Computed values

When CsCuSbSe3 (P21/m) is calculated with r2SCAN+rVV10, the states at the Fermi level per eV per atom of its element (Cu 3d) is 0.48, the states at the Fermi level per eV per atom of its element (Sb 5s) is 0.47, the states at the Fermi level per eV per atom of its element (Sb 5p) is 0.036 and the states at the Fermi level per eV per atom of its element (Se 4p) is 0.76.

We ran DFT (r2SCAN) on Zr3NiN (Cmcm) and found that its resistivity times mean free path along worst axis is 25.8 ×10⁻¹⁶ Ω m².

When C26H14Cl2N2O4 (P-1) is calculated with r2SCAN+rVV10 shifted to the HSE06 gap, the refractive index at long wavelengths is 2.10, the electronic permittivity is 4.42, the refractive index at 589 nm is 2.15, the birefringence at long wavelengths is 1.051, the birefringence at 589 nm is 1.834 and the onset of direct absorption at 1 per μm is 1.79 eV.

We ran DFT (r2SCAN) on NaGaWO5 (C2/c) and found that its quadrupole coupling size (Ga) is 8.19 MHz, its highest NQR line (Ga) is 4.56 MHz, its field gradient Vzz (W) is 13.5 ×10²¹ V/m² and its field gradient's asymmetry (W) is 0.82.

When Ag5In (Cmmm) is calculated with DFT (r2SCAN), the mean interband ε2 from 800 to 2500 nm is 22.

When AgLa2Sn8 (P4/mmm) is calculated with DFT (r2SCAN), the volume is 27 Å³ per atom.

When H5MgRb3 (I4/mcm) is calculated with DFT (r2SCAN), the gap slope with pressure is -49.1 meV/GPa, the computed gap slope with log volume is 0.69 eV, the computed least direct gap slope with log volume is 1.16 eV and the hydrostatic bulk modulus is 14.0 GPa.

When CuKPdSe5 (P21/m) is calculated with r2SCAN shifted to the HSE06 gap, the computed onset above band gap is 0.10 eV, the onset of direct absorption at 10 per μm is 2.05 eV, the direct absorption at 589 nm is 13 per μm and the efficiency of an ideal solar cell 0.5 μm thick by direct absorption is 23.5 %.

We ran r2SCAN+rVV10 on Ca2AgSb (P4/mmm) and found that its interband ε2 (3 eV) is 8.9 and its interband ε2 (5 eV) is 5.8.

When AgBr6RbTl (C2) is calculated with r2SCAN+rVV10, the energy above hull is 59 meV/atom, the cohesive energy is 2.47 eV/atom, the density is 4.61 g/cm³ and the formation energy with spin-orbit coupling is -0.768 eV/atom.

We ran r2SCAN+U shifted to the HSE06 gap on Ca2NiO6Sb (P-1) and found that its computed onset above band gap is 0.27 eV, its onset of direct absorption at 10 per μm is 2.31 eV, its direct absorption at 589 nm is 8.4 per μm and its efficiency of an ideal solar cell 0.5 μm thick by direct absorption is 20.0 %.

When CdS (P42/mnm) is calculated with r2SCAN with spin–orbit coupling, the valence spin splitting is 0.00 meV, the valence spin splitting coefficient α is 0.00 eV Å, the conduction spin splitting is 0.00 meV and the conduction spin splitting coefficient α is 0.00 eV Å.